Q: What does full matrix elements in PBEsol, on HSE06's bands give for rhombohedral Li1 O2 Sc1 (R-3m) (carriers: electrons)?
A: The μ_e from full e–ph matrix elements is 46 cm² V⁻¹ s⁻¹.

Q: What does full matrix elements in PBEsol, on HSE06's bands give for orthorhombic Au1 Cs1 Te1 (Pmma) (carriers: electrons)?
A: The μ_e from full e–ph matrix elements is 90 cm² V⁻¹ s⁻¹.

Task: estimate the full matrix elements in PBEsol, on HSE06's bands result for ZrCuSiAs-type LaZnAsO (P4/nmm).
Answer: μ_e from full e–ph matrix elements 180 cm² V⁻¹ s⁻¹

Task: estimate the full matrix elements in PBEsol, on HSE06's bands result for Li2BaSnTe4 (I-42m).
Answer: μ_e from full e–ph matrix elements 120 cm² V⁻¹ s⁻¹